Simulation summary

Formula & Symmetry & System & Method & Remark & Result \\
\hline
single H₂O (molecular or dissociated into 2 OH) in a-InZnO (In:Zn = 2:1) & - & at a site beside a void where it rests at charge 0 as two hydroxyls, with O bonded to In at 2.26 Å, In at 2.27 Å, In at 2.31 Å, and O bonded to Zn at 1.99 Å, In at 2.18 Å, Zn at 2.25 Å & HSE06 (relaxed in HSE06) & a learned potential made the glass; not checked against measurements, and a related check on crystals missed; one site in one model; the glass itself moved as HSE06 relaxed it & dissociation energy ΔE_diss (intact molecule → two hydroxyls) -0.91 eV \\
extra Au atom in OSG (SiCOH) in which one quarter of the bridges are CH2 & - & charge q = +1, E_F − E_VBM = E_g/2, mean of the per-cell minimum-energy sites & PBEsol on r²SCAN geometries & not checked against measurements; the glass is a bond-switching model & dissolution energy relative to bulk Au 3.51 eV; E_sol (ref. free Au atom) -0.22 eV \\
ZrSiO4 & I41/amd & F on O's site next to a vacancy of Zr, charge 0, spin 1/2, about C1 symmetry, nucleus: O with 1 Si at 1.61 Å and 2 Zr at 2.14 to 2.28 Å, 2.71 Å from the atom with the most spin & HSE & this charge is never the stable one & ¹⁷O hyperfine coupling (A_xx + A_yy + A_zz)/3 -1.08 MHz; ¹⁷O dipolar hyperfine coupling T (A∥ = a_iso + 2T) -4.25 MHz; spin-up minus spin-down electron count in the atom's Voronoi cell 0.021 electrons; l = 1 component of the spin population in the atom's PAW sphere 0.020 electrons \\
HBr on Si(111) terminated by one OH group per surface Si atom & - & non-dissociative adsorption, θ = 0.87 nm⁻² & RPBE-D3//r²SCAN+rVV10 & not checked against measurements; an idealized termination; at best metastable, as a reacted form is lower in r2SCAN+rVV10 & E_ad (negative values indicate attraction to the surface) -0.20 eV \\
otherwise clean Si0.25Ge0.75(001)-2×1 & - & loss peak (mostly the Si-H stretch of SiH bonded to two Ge and Si) in the infrared difference spectrum (after less before, reacting groups only, field normal to the surface, 20 cm-1 line width) of the step H* + H* → H2(g) (at the two atoms of one dimer (Si-H and Si-H)), A_cell = 2.5 nm² & r²SCAN+rVV10 & the product may have lower forms & harmonic frequency 2167 cm⁻¹ \\
MoP (molybdenum phosphide) & No. 187 & C bound to the P vacancy, C coordinated by 6 Mo & PBEsol on rescaled r²SCAN geometries & not checked against measurements & interstitial C–vacancy binding energy without zero-point correction (positive = attractive) 4.65 eV; zero-point-corrected vacancy binding energy E_bind of interstitial C (ZPE from r2SCAN, positive when binding is favorable) 4.67 eV \\
a single Zr adatom at an A step (with a square microfacet) of Cu(111) & - & - & RPBE & the same calculation in r2SCAN+rVV10 missed its lab check on barriers; the adatom is metastable, as it's lower once it enters or rearranges the surface & terrace migration energy for hopping, upper terrace 0.043 eV; E_d for hopping along the lower side of the step edge 0.208 eV; downhill hopping barrier across the step, from the upper edge 0.951 eV; saddle-point energy for hopping down the step relative to the terrace-diffusion saddle point 1.022 eV; descent saddle-point energy for the exchange mechanism, relative to the upper-edge adsorption site 0.016 eV; ESB for descent by exchange (descent transition state relative to terrace transition state) 0.088 eV \\
sapphire (aluminum oxide) & - & C_{O}-Cu_{i} complex, charge 0, spin 1/2, about C1 symmetry, nucleus: Cu with 1 C at 1.91 Å, 5 O at 2.04 to 2.10 Å and 2 Al at 2.21 to 2.23 Å, part of the defect and with the most spin & r²SCAN on HSE06 geometries & transition-metal guests' couplings missed their lab check; much of the isotropic part may be the PAW potential's error; the orbital term is left out, and may be large & A_iso(⁶³Cu) 522 MHz \\
isolated Pd adatom on Pt(111) & - & - & transition-state theory on RPBE with r²SCAN+rVV10's prefactor & the same calculation in r2SCAN+rVV10 missed its lab check on barriers & rate constant k_hop(25 °C) per path, easiest direction 6.8e+08 s⁻¹; rate constant k_hop(100 °C) per path, easiest direction 3.5e+09 s⁻¹; rate constant k_hop(250 °C) per path, easiest direction 2.3e+10 s⁻¹; rate constant k_hop(400 °C) per path, easiest direction 6.4e+10 s⁻¹ \\
rupture of the Si–N linkage of the Si(NH2)2-NH moiety in a ring-shaped silicon nitride model cluster, Si(NH2)2NH(SiH2NH)3, by the OH⁻ ion in water & - & microsolvated by 3 extra waters, 1 mol/L etchant, associative route, not the most favorable path found & LC-ωPBE-D3(BJ)/SMD//B3LYP-D4 & this method missed its lab check; ωB97M-V's Si-N barriers are far below those from measured etch rates & ΔG‡(25 °C, largest rise from reactants or any earlier minimum) 80.6 kJ/mol \\
OH-terminated α-cristobalite SiO2(101) bearing 4.9 single Si–OH groups per square nanometer & - & Al atom (in C2H6AlO; bonded to O and C, and to 2 O of the surface) of the adsorbed product of the step O-AlMe2* + N2O → O-AlMe(OMe)* + N2 (earlier: AlMe3 monomer binds at O-H and loses Me as CH4), coverage 0.61 × 10¹⁴ cm⁻² & r²SCAN ΔSCF on r²SCAN+rVV10 geometries & its lab check passed, but had no case like this; its calibration, in a metal, may not carry over; the product may have lower forms & Al 2p3/2 binding energy (referenced to the vacuum level of the adsorbate-free surface, calibrated to one measured line) 79.55 eV \\
a Ge vacancy near the interface of SiO2 on Ge(001) & - & 7.7 Å into the Ge from interface 1, at a site bonded to 4 Ge & r²SCAN & one site in one model; one charge is only metastable; not converged with the cell's size; the same calculation in HSE06 missed its lab check & thermodynamic transition level ε(+1/0) relative to the Ge valence band maximum -0.45 eV; thermodynamic transition level ε(0/-1) relative to the Ge valence band maximum -0.18 eV; thermodynamic transition level ε(-1/-2) relative to the Ge valence band maximum -0.02 eV; thermodynamic transition level ε(-2/-3) relative to the Ge valence band maximum 0.52 eV; thermodynamic transition level ε(-3/-4) relative to the Ge valence band maximum 0.78 eV \\
B1 magnesium oxide & - & B_{Mg}-Sc_{Mg} complex, charge -1, Cs symmetry, atom: the defect's B, with 1 O, 2 Mg and 1 Sc as neighbours & r²SCAN & - & on-site force constant along the stiffest axis (all other atoms fixed) 27.8 eV/Å²; on-site force constant along the intermediate principal axis (all other atoms fixed) 12.1 eV/Å²; minimum principal value of the onsite force-constant tensor Φ_ii (all other atoms clamped) 9.06 eV/Å² \\
ZnO in the P63mc structure containing 8.8×10²⁰ germanium impurities per cubic centimeter on 2.08% of the zinc lattice positions & - & neutral dopants in a periodic supercell, lattice constants fixed at the undoped r2SCAN values, 3m site symmetry, without SOC & r²SCAN & not checked against measurements & v_doped/v_undoped (band velocity at the Fermi surface, supercell folding corrected) 0.99; unfolded spectral weight at the Fermi wave vector k_F 93 %; Ge-derived fraction of the band at the Fermi level E_F 2.6 %; projected weight of the undoped band on the atom to be replaced, at the Fermi surface 0.9 % \\
supported Nb_6 cluster on bare TiN(111), Ti-terminated & - & minimum-energy configuration found, non-reacted with the surface & RPBE & the same calculation in r2SCAN+rVV10 missed its lab check; a larger cell may hold a lower, longer shape; the slab's magnetism may be an artefact & energy per metal atom referenced to the bulk phase of the metal 0.56 eV; average energy per atom needed to remove all atoms of the cluster from the surface to vacuum as free atoms 5.82 eV; fragmentation energy, N → 4 + 2 atoms, both fragments adsorbed 0.74 eV; fragmentation energy, N → 3 + 3 atoms, both fragments adsorbed 1.12 eV \\
beta-gallium(III) oxide & - & Cl_{O}-Mg_{Ga} complex, energetically preferred configuration in each charge state & HSEsol & the supercell may bias an open shell's anisotropy; not checked against measurements & linear strain dependence of the formation energy under in-plane biaxial tension on (001), defect charge +1, Fermi level pinned at the valence band edge -159 meV/%; formation energy strain slope, uniaxial tension ∥ [100], q = +1, E_F − E_VBM = 0 -25 meV/% \\
bixbyite indium(III) oxide & No. 206 & point defect Mo_{In}, charge +2, spin 1/2, on the In site with 6 O at a mean 2.19 Å, about C2 symmetry, nucleus: Mo with 6 O at 1.87 to 2.19 Å, part of the defect and with the most spin & DD-PBE0 on HSE06 geometries & - & spin-up minus spin-down electron count in the atom's Voronoi cell 0.809 electrons \\
the reaction Ir(CH2CHCHCH2)(Cp)* + O* → Ir(CH2CHCHCH)(Cp)* + OH* on Ir(100) & - & - & harmonic transition-state theory on optB88-vdW//rev-vdW-DF2 & the same calculation in rev-vdW-DF2 missed its lab check on barriers; the path may rise further; a lower path, on which other bonds change too, may exist; only an estimate, as no saddle converged & base-10 logarithm of the per-site forward rate constant in s⁻¹ at 200 °C and unit coverages 7.2; base-10 logarithm of the per-site forward rate constant in s⁻¹ at 300 °C and unit coverages 8.1; base-10 logarithm of the per-site forward rate constant in s⁻¹ at 400 °C and unit coverages 8.7; log10 of the site-normalized backward rate constant in s⁻¹ at unit coverages, 300 °C -23.6 \\
hydroxylated monoclinic ZrO2(-111), with 4.5 bridging OH per nm² & - & surface Zr atom (bonded to 6 O, and to S of the adsorbate; 1.6 Å below the adsorbate-free surface's top heavy atom) beside intact adsorbed MeSH, coverage 0.75 per nm² & r²SCAN+rVV10 & at best metastable, as a reacted form is lower & min. Zr-O bond distance 2.03 Å; maximum Zr–O bond length 2.33 Å; surface–adsorbate Zr–S bond length 2.85 Å \\
zincblende gallium arsenide & - & Sn_{Ga}-v_{Ga} complex, charge -1, spin 1/2, about C1 symmetry, nucleus: As with 4 Ga at 2.45 to 2.48 Å, 4.07 Å from the atom with the most spin, the higher in isotropic coupling's size of 2 such & PBEsol on HSE06 geometries & probably depends on the cell's size; sensitive to the k-mesh; the isotropic part lacks core polarization; in a test radical the isotropic part was over 25% off the all-electron value & ⁷⁵As isotropic hfcc 18.0 MHz; axial hyperfine interaction parameter b for ⁷⁵As (where A∥ = a + 2b) 16.8 MHz \\
Ta(CH3)3Cl2* → Ta(CH3)3Cl* + Cl* on Al-terminated Al3Ta(110) with 7.2 Cl nm⁻² preadsorbed & - & lateral cell area: 1.4 nm² & RPBE//rev-vdW-DF2 & the layer has a lower arrangement that the search missed; the barrier may be far too high, as the path may not begin at the reactant's lowest pose; the surface itself rearranges; counts from the reactant's rearranged layer; may include a further rebuilding of the surface; only an estimate, as no saddle converged; it binds differently on the clean surface & coverage-induced shift of the transition-state energy from its clean-surface value, both relative to the gas phase 0.87 eV \\
SiHCl3* dissociation to SiCl3* and H* on the Co/Si-terminated CoSi(100) surface with 13.7 preadsorbed Si atoms per nm² & - & lateral cell area: 1.17 nm² & harmonic transition-state theory on RPBE//rev-vdW-DF2 & may be too fast, as any rise to the separated fragments isn't counted; the reactant is unbound in this method, so this means little & lg(k_fwd/s⁻¹) at 200 °C 2.9; lg(k_fwd/s⁻¹) at 300 °C 4.6; lg(k_fwd/s⁻¹) at 400 °C 5.8 \\
the reactant complex of the gas-phase ligand exchange ZrCl4 + Ga(CH3)3 → Zr(CH3)Cl3 + Ga(CH3)2Cl & - & singlet & r²SCAN-D4//ωB97X-D3(BJ) & not checked against measurements & ΔH_298 with respect to the isolated reactants -37.3 kJ/mol \\
m-hafnia & - & In_{Hf}-Y_{Hf} complex, charge -1, spin 1/2, about C1 symmetry, nucleus: O with 2 Hf at 2.14 to 2.18 Å, 1 In at 2.19 Å and 1 Y at 2.32 Å, 2.47 Å from the atom with the most spin & HSE & this charge is never the stable one; the sign means little, as η is near 1 & nuclear quadrupole coupling constant of ¹⁷O -1.81 MHz; η 0.92 \\